Simulation summary

[HSE06 hybrid DFT] Fe2 O9 S2 (space group C2/m): theoretical minimum direct band gap = 3.91 eV
[r2SCAN meta-GGA] Ba2Zn2GeSi (space group P4mm) (remark: metallic, and in good metals electrons carry most of the heat): B/G ratio = 1.38, longitudinal elastic wave velocity (v_l) = 3.53 km/s, transverse sound velocity = 2.14 km/s, mean sound speed = 2.37 km/s, Debye characteristic temperature = 238 K, glass limit of κ_lat = 0.49 W m⁻¹ K⁻¹
[HSE06 hybrid DFT] In3 Na3 O8 Rh1 (space group R3̄m): maximum absolute local magnetic moment on Rh (atomic-sphere integration) = 0.65 Bohr magnetons
[r²SCAN+U] Co1 F4 K2 (space group C2/m): EFG tensor eigenvalue V_zz for K = -0.92 ×10²¹ V/m², η of the EFG at K = 0.04, K quadrupolar coupling magnitude = 1.34 MHz, max. NQR freq. (K) = 0.668 MHz, EFG tensor eigenvalue V_zz for Co = 9.75 ×10²¹ V/m², η of the EFG at Co = 0.40
[r2SCAN meta-GGA] Fe1 La2 Sn2 (space group C2/m): shortest Fe–Sn distance = 2.67 Å, shortest La–Sn distance = 3.27 Å
[r2SCAN meta-GGA] Al9 Au4 Y11 (space group Cmmm): g(E_F) = 0.53 per eV per atom
[r2SCAN meta-GGA] C1 Sb1 V2 (space group R3̄m): magnetization M = 0.00 μB/atom
[r²SCAN+rVV10] C₆H₂N₆O₂ (space group P2₁/c): elastic tensor component C44 = 19.3 GPa, elastic tensor component C55 = 10.4 GPa, elastic tensor component C66 = 32.4 GPa, elastic tensor component C15 = 9.2 GPa, elastic tensor component C25 = -1.8 GPa, elastic tensor component C35 = 4.9 GPa
[r2SCAN meta-GGA] Ni1 Rh4 Si2 (space group R3̄m): shortest Rh–Si distance = 2.40 Å, shortest Ni–Rh distance = 2.48 Å
[HSE06 hybrid DFT] F1 Fe1 O1 (space group P4₂/m): theoretical minimum direct band gap = 3.86 eV
[r2SCAN meta-GGA] Cr1 Pt2 Rh1 (space group I4/mmm): imaginary part of the interband dielectric function at 3 eV = 19, imaginary part of the interband dielectric function at 5 eV = 5.8
[r2SCAN meta-GGA] Cu2 F4 Tl1 (space group C2/c): size of the spin moment per copper atom with spin-orbit interaction included = 0.41 Bohr magnetons, total spin magnetic moment with spin-orbit coupling = 1.00 μB per formula unit